Computed values

According to PBE0-D3(BJ)//ωB97X-D3(BJ), the RC for the gas-phase protolysis Ta(N(CH3)2)5 + H2O2 → Ta(N(CH3)2)4(OOH) + HN(CH3)2 (singlet) (remark: not checked against measurements) has a H − H(separated reactants) at 298 K of -34.9 kJ mol⁻¹.
At the r²SCAN+rVV10 level, a free-standing (101) film of 5 cation layers cut from tetragonal (P42/nmc) HfO2 (indexed on a 3.6 × 3.6 × 5.2 Å cell, with 5 H2O taken up on each face per 45 Å² cell) (remark: this method missed its lab check; the bare film is only metastable; it may have no barrier to the lower form; only metastable) shows an E_ads per H2O on the clean slab (negative if exothermic) of -1.189 eV.
At the HSE06 ΔSCF on r²SCAN geometries level, an In atom (neighbours O at 2.06, 2.11, 2.14, 2.26 and 2.38 Å; nearest metal In at 3.37 Å; 3.55 Å from the defect) at an O vacancy (charge +2; the missing O was bonded to 4 In; nearest metals In at 2.3 Å, In at 2.5 Å, In at 2.7 Å, In at 2.8 Å and Zn at 3.1 Å) in amorphous indium zinc oxide with an atomic In:Zn ratio of 1:1 (remark: not checked against measurements; a learned potential made the glass; includes a lasting rearrangement of the glass; without the cell's charged background, about 0.2 eV higher per unit of positive charge) shows an In 3d XPS binding energy shift vs. the mean over In atoms in the defect-free film of 0.55 eV.
According to GGA-PBEsol, the band of the rock of CH3 bonded to C (mixed with the C-C stretch of CH3 bonded to C; the 3rd highest in wavenumber of 5 such; 5 modes per cell) at the reacting site after the step Si-H* + Mo(NtBu)2(NMe2)2 → Si-Mo(NtBu)2(NMe2)* + HNMe2 on Si(100)-(2×1), with one H on each dimer atom (1.2 nm² cell) (remark: not checked against measurements; the product may have lower forms) has an IR intensity per cell with the field normal to the surface of 0.3 km/mol.
According to HSE06 hybrid DFT, Si_C near the SiO2/4H-SiC polar-face interfaces (model 3) (5.8 Å into the 4H-SiC from interface 2, the C face, (000-1), of 4H-SiC against SiO2, at a site bonded to 4 Si) (remark: one site in one model; one charge is only metastable; this method missed its lab check) has a vertical (+2 → +1) level relative to the valence band maximum of 4H-SiC of 0.03 eV, a Franck-Condon relaxation energy in charge state +1 after the vertical transition from +2 of 0.27 eV and a ΔQ = (Σ mi ΔR_i²)^½ between charge states +2 and +1 of 1.1 amu^½ Å.
According to HSE06 ΔSCF on r²SCAN+rVV10 geometries, a surface Al atom (bonded to 5 O; 2.4 Å below the adsorbate-free surface's top heavy atom; one of 2 alike) beside intact adsorbed pyridine on clean a-Al2O3 slab (coverage 0.90 per nm²) (remark: one small patch, and a learned potential made the glass; a bond of the surface opens) has an Al 2p3/2 binding energy shift relative to the substrate peak of 0.13 eV.
According to optB88-vdW//rev-vdW-DF2, Mo(acac)3 adsorbed on Mo(110) precovered with 3.4 C2H5 per nm² (1.75 nm² cell, acac: acetylacetonate) (remark: the same calculation in rev-vdW-DF2 missed its lab check on clean surfaces) has a ΔE_ads (negative for stable adsorption) of -3.94 eV and an adsorption energy penalty vs. the clean surface (positive = weaker binding) of 2.56 eV.
According to HSE06-D3(BJ)//r²SCAN+rVV10, the etch step (*C)SiF3 + HF(g) → *CH + SiF4(g) (HF breaking the last Si-C back bond; once the site has reacted with 2 HF) on SiC (4H polytype, (0001) surface, each top Si singly H-terminated) (0.98 nm² cell) (remark: r2SCAN+rVV10 missed its lab check on barriers; a higher saddle may lie on the way; on the hexagonally stacked one of this polytype's two terraces; other bonds change too; the saddle covers only a later part of the step) has an E_act (adsorbed reactants → TS) of 1.81 eV and an E(TS) − E(separated reactants) of 1.60 eV.
At the HSE06 on r²SCAN geometries level, an O atom (neighbours Ga at 1.94 Å (which has 4 O), Ga at 1.97 Å (5 O), Ga at 2.07 Å (5 O); 2.23 Å from the defect) at an O vacancy holding one H (charge +1; as H on metal; the missing O was bonded to 3 Ga; nearest metals Ga at 1.8 Å, Ga at 1.8 Å, Ga at 2.0 Å, Zn at 2.9 Å and Ga at 3.0 Å) in amorphous gallium zinc oxide with an atomic Ga:Zn ratio of 5:1 (remark: such values missed their lab check; a learned potential made the glass) shows a ¹⁷O quadrupole coupling constant (C_Q) of 6.96 MHz and a ηQ of 0.22.
At the rev-vdW-DF2 level, NiCl2 adsorbed on Al/Ni-terminated NiAl(110) precovered with 7.5 CH3 per nm² (0.94 nm² cell) (remark: the layer rearranges into a higher form than its reference, and a lower one may exist; the layer has a lower arrangement that the search missed) shows a shortest interfacial Ni–Al bond, adsorbate Ni to surface Al of 2.35 Å, a shortest Ni(adsorbate)–Ni(surface) bond length of 2.43 Å, a shortest interfacial Cl–Al bond, adsorbate Cl to surface Al of 2.46 Å, a shortest interfacial Cl–Ni bond, adsorbate Cl to surface Ni of 2.42 Å and a largest Ni-Cl bond length inside the adsorbate of 2.14 Å.
At the HSE06 hybrid DFT level, a substitutional mercury impurity at the gallium site (HgGa) in hexagonal gallium(III) nitride (charge +1, spin 1, about Cs symmetry, nucleus: Ga with 4 N at 1.93 to 1.94 Å, 1.94 Å from the atom with the most spin, mean of 2 alike) (remark: the isotropic part lacks core polarization) shows a principal value of A(⁶⁹Ga) closest to zero of -43.7 MHz, a gallium-69 hyperfine parameter along the principal axis of second-strongest coupling of -45.4 MHz and a largest-magnitude principal value of the ⁶⁹Ga hyperfine tensor of -46.1 MHz.
According to a mean-field microkinetic model on rev-vdW-DF2 (worse than guessing on published processes), thermal ALD of Ru on Ru(10-15) from Ru(acac)2(CO)2, then N2H4 (doses: 10 Pa for 2 s then 100 Pa for 10 s, with 5 s purges, acac: acetylacetonate) (remark: this model missed its lab check; every site acts as a step edge in the model; the model has no sink for the precursor's carbon, so any that stays limits growth; self-limited growth) has a net growth per cycle (GPC) of Ru at 400 °C of 0.48 atoms/nm².
According to RPBE//rev-vdW-DF2, the reaction Al(CH3)3* → Al(CH3)2* + CH3* on Al-terminated γ-TiAl(110) precovered with 4.4 N(CH3)2 per nm² (1.37 nm² cell) (remark: this method puts whole depositions too far uphill; an adsorbed state may be short-lived; it may split as it lands; the layer rearranges into a higher form than its reference, and a lower one may exist) has a ΔE_rxn (species adsorbed separately) of 1.22 eV.
According to r²SCAN+rVV10, the etch step (*N)(*O)2Si(NH2) + HF(g) → (*N)(*O)2SiF + NH3(g) (HF replacing NH2) on amorphous Si2N2O with surface concentrations [NH2] = 1.7 nm⁻², [OH] = 3.4 nm⁻² and [NH] = 3.4 nm⁻² (at the Si that starts bonded to O at 1.63, O at 1.64, N at 1.71 and N at 1.72 Å, whose 1.71 Å bond breaks, 1.18 nm² cell) (remark: its edge-sharing tetrahedra may be unusually reactive; one patch of a glass that a learned potential made; one site of one small amorphous model; the surface is metastable, as it has a lower form) has a theoretical thin-slab band gap including surface states after the reaction step and removal of any gaseous product of 4.47 eV.
According to LAK on r²SCAN geometries, an O atom (bonded to 2 In and 2 Ga at 1.88 to 2.29 Å) in amorphous In-Ga-Zn-O (In:Ga:Zn = 2:3:1) (defect-free, quenched sample 5) (remark: such values missed their lab check; a learned potential made the glass) has a ¹⁷O quadrupole coupling constant (C_Q) of -2.51 MHz.
According to r²SCAN+rVV10, a Ti atom (in C6H18N3Ti; bonded to 3 N, and to 3 Pt of the surface) of the adsorbed product of the step Ti(NMe2)4 → Ti(NMe2)3* + NMe2* on bare Pt(111) (coverage 0.94 per nm²) (remark: the program warned about the relaxation's electronic state; the product may have lower forms) has a length of the shortest titanium–nitrogen bond of 1.91 Å, a max. Ti-N bond distance of 2.04 Å, a minimum Ti–Pt bond distance to the substrate of 2.42 Å, a longest Ti–Pt bond length to the surface of 2.70 Å and a z coordinate relative to the highest non-hydrogen atom of the slab without adsorbate of 2.2 Å.